Computed values

Q: What does r2SCAN+rVV10 give for a 5-atom tungsten cluster on the bare (0001) face of β-Si3N4 (most stable structure located, not reacted with the substrate) (remark: this method missed its lab check; the surface is metastable, as it has a lower form; the flat form isn't level)?
A: The average adatom–adatom binding energy per atom of the cluster, isolated-adatom reference (positive = attractive) is -0.10 eV, the ΔE for detaching one adatom to infinite separation on the surface is -0.19 eV, the ΔE per atom relative to bulk metal is 1.76 eV and the average binding energy per atom of the supported cluster, free-atom reference (positive = bound) is 6.59 eV.

Task: estimate the GGA-PBEsol result for a 2-atom Rh cluster on single-layer hexagonal BN (most stable structure located, not reacted with the substrate) (remark: the same calculation in r2SCAN+rVV10 missed its lab check).
Answer: average adatom–adatom binding energy per atom of the cluster, isolated-adatom reference (positive = attractive) 0.95 eV, ΔE for detaching one adatom to infinite separation on the surface 1.91 eV, ΔE per atom relative to bulk metal 4.03 eV and average binding energy per atom of the supported cluster, free-atom reference (positive = bound) 2.65 eV

Task: estimate the r2SCAN+rVV10 result for a cluster of 3 Mo atoms on a MoSe2 monolayer (most stable structure located, not reacted with the substrate) (remark: this method missed its lab check; rests on an intact structure that is metastable against reacting with the surface; the flat form isn't level).
Answer: average adatom–adatom binding energy per atom of the cluster, isolated-adatom reference (positive = attractive) 1.37 eV, ΔE for detaching one adatom to infinite separation on the surface 2.12 eV, ΔE per atom relative to bulk metal 3.65 eV and average binding energy per atom of the supported cluster, free-atom reference (positive = bound) 2.33 eV

Q: What does rev-vdW-DF2 give for a 2-atom Ru cluster on Si(100)-(2×1), with one NH2 and one H on each dimer, and every NH2 on the same side of the row (lowest form found, including any reaction with the surface) (remark: the same calculation in r2SCAN+rVV10 missed its lab check; may include a change of the surface itself; an atom lies within the surface; it reacts with the surface, and a lower structure may well be missing)?
A: The average adatom–adatom binding energy per atom of the cluster, isolated-adatom reference (positive = attractive) is 0.10 eV.

Task: estimate the RPBE result for a 2-atom Fe cluster on Ru(0001) (lowest form found, unreacted with the surface) (remark: the same calculation in r2SCAN+rVV10 missed its lab check; its magnetic state differs between methods).
Answer: average adatom–adatom binding energy per atom of the cluster, isolated-adatom reference (positive = attractive) 0.03 eV, ΔE for detaching one adatom to infinite separation on the surface 0.07 eV, ΔE per atom relative to bulk metal 0.50 eV and average binding energy per atom of the supported cluster, free-atom reference (positive = bound) 3.77 eV

Q: What does r2SCAN+rVV10 give for a 3-atom Ta cluster on monolayer WSe2 (lowest form found, unreacted with the surface) (remark: this method missed its lab check; rests on an intact structure that is metastable against reacting with the surface)?
A: The average adatom–adatom binding energy per atom of the cluster, isolated-adatom reference (positive = attractive) is 2.25 eV and the ΔE for detaching one adatom to infinite separation on the surface is 4.25 eV.

Task: estimate the RPBE result for a 6-atom Ir cluster on Cu(100) (lowest form found, unreacted with the surface) (remark: the same calculation in r2SCAN+rVV10 missed its lab check; a larger cell may hold a lower, longer shape).
Answer: average adatom–adatom binding energy per atom of the cluster, isolated-adatom reference (positive = attractive) 1.10 eV, ΔE for detaching one adatom to infinite separation on the surface 2.14 eV, ΔE per atom relative to bulk metal 1.13 eV, average binding energy per atom of the supported cluster, free-atom reference (positive = bound) 5.40 eV and fragmentation energy into adsorbed clusters of 4 and 2 atoms 2.28 eV

Task: estimate the HSE06+D3(BJ)//r2SCAN+rVV10 result for a cluster of 4 Mo atoms on a MoS2 monolayer (most stable structure located, not reacted with the substrate) (remark: the same calculation in r2SCAN+rVV10 missed its lab check; rests on an intact structure that is metastable against reacting with the surface).
Answer: average adatom–adatom binding energy per atom of the cluster, isolated-adatom reference (positive = attractive) 1.46 eV, average binding energy per atom of the supported cluster, free-atom reference (positive = bound) 2.93 eV and fragmentation energy into adsorbed clusters of 2 and 2 atoms 3.03 eV

Q: What does HSE06+D3(BJ)//r2SCAN+rVV10 give for a 2-atom Ti cluster on bare GaN(10-10) (lowest form found, unreacted with the surface) (remark: the same calculation in r2SCAN+rVV10 missed its lab check; rests on an intact structure that is metastable against reacting with the surface)?
A: The average adatom–adatom binding energy per atom of the cluster, isolated-adatom reference (positive = attractive) is 0.28 eV, the ΔE for detaching one adatom to infinite separation on the surface is 0.56 eV and the average binding energy per atom of the supported cluster, free-atom reference (positive = bound) is 4.42 eV.

Task: estimate the GGA-PBEsol result for a 2-atom Ti cluster on TiN(111), with a full layer of NH in the places of the next N (lowest form found, including any reaction with the surface) (remark: the same calculation in r2SCAN+rVV10 missed its lab check; it reacts with the surface, and a lower structure may well be missing; an idealized termination).
Answer: average adatom–adatom binding energy per atom of the cluster, isolated-adatom reference (positive = attractive) 1.04 eV, ΔE per atom relative to bulk metal -0.81 eV and average binding energy per atom of the supported cluster, free-atom reference (positive = bound) 6.63 eV

Q: What does r2SCAN+rVV10 give for a 6-atom Rh cluster on Mo(110) (lowest form found, unreacted with the surface) (remark: this method missed its lab check)?
A: The average adatom–adatom binding energy per atom of the cluster, isolated-adatom reference (positive = attractive) is 0.18 eV, the ΔE for detaching one adatom to infinite separation on the surface is 0.22 eV, the ΔE per atom relative to bulk metal is -0.38 eV, the average binding energy per atom of the supported cluster, free-atom reference (positive = bound) is 6.17 eV, the fragmentation energy into adsorbed clusters of 4 and 2 atoms is 0.45 eV and the fragmentation energy into adsorbed clusters of 3 and 3 atoms is 0.49 eV.

Task: estimate the GGA-PBEsol result for a 2-atom Rh cluster on bare TiC(100) (lowest form found, unreacted with the surface) (remark: the same calculation in r2SCAN+rVV10 missed its lab check).
Answer: average adatom–adatom binding energy per atom of the cluster, isolated-adatom reference (positive = attractive) 0.40 eV, ΔE for detaching one adatom to infinite separation on the surface 0.80 eV, ΔE per atom relative to bulk metal 1.21 eV and average binding energy per atom of the supported cluster, free-atom reference (positive = bound) 5.47 eV

Task: estimate the GGA-PBEsol result for a 5-atom rhodium nucleus on clean θ-TaN(0001) (Ta-terminated) (most stable structure located, not reacted with the substrate) (remark: the same calculation in r2SCAN+rVV10 missed its lab check; a larger cell may hold a lower, longer shape).
Answer: average adatom–adatom binding energy per atom of the cluster, isolated-adatom reference (positive = attractive) -0.02 eV, ΔE for detaching one adatom to infinite separation on the surface 0.01 eV, ΔE per atom relative to bulk metal -0.83 eV, average binding energy per atom of the supported cluster, free-atom reference (positive = bound) 7.51 eV and fragmentation energy into adsorbed clusters of 3 and 2 atoms 0.06 eV

Task: estimate the r2SCAN+rVV10 result for In_6 cluster adsorbed on bare tetragonal W2N(001) adopting the β-Mo2N structure (most stable structure located, not reacted with the substrate) (remark: this method missed its lab check; a larger cell may hold a lower, longer shape; the program warned about an electronic state; the slab's magnetism may be an artefact; the surface is metastable, as it has a lower form).
Answer: average adatom–adatom binding energy per atom of the cluster, isolated-adatom reference (positive = attractive) -0.04 eV, ΔE for detaching one adatom to infinite separation on the surface -0.35 eV, average binding energy per atom of the supported cluster, free-atom reference (positive = bound) 3.47 eV, fragmentation energy into adsorbed clusters of 4 and 2 atoms -0.09 eV and fragmentation energy into adsorbed clusters of 3 and 3 atoms -0.31 eV

Task: estimate the rev-vdW-DF2 result for Rh_6 cluster on the clean AlN(10-10) surface (most stable structure located, not reacted with the substrate) (remark: the same calculation in r2SCAN+rVV10 missed its lab check; a larger cell may hold a lower, longer shape; the flat form isn't level).
Answer: average adatom–adatom binding energy per atom of the cluster, isolated-adatom reference (positive = attractive) 1.02 eV, ΔE for detaching one adatom to infinite separation on the surface 1.48 eV, ΔE per atom relative to bulk metal 1.41 eV, average binding energy per atom of the supported cluster, free-atom reference (positive = bound) 4.70 eV, fragmentation energy into adsorbed clusters of 4 and 2 atoms 1.69 eV and fragmentation energy into adsorbed clusters of 3 and 3 atoms 1.57 eV

Task: estimate the r2SCAN+rVV10 result for a 6-atom Ru nucleus on low-cristobalite SiO2(101) covered with 4.9 Si-CH3 moieties per nm² (most stable structure located, not reacted with the substrate) (remark: this method missed its lab check; rests on an intact structure that is metastable against reacting with the surface).
Answer: average adatom–adatom binding energy per atom of the cluster, isolated-adatom reference (positive = attractive) 2.69 eV, ΔE for detaching one adatom to infinite separation on the surface 3.84 eV, fragmentation energy into adsorbed clusters of 4 and 2 atoms 5.49 eV and fragmentation energy into adsorbed clusters of 3 and 3 atoms 5.38 eV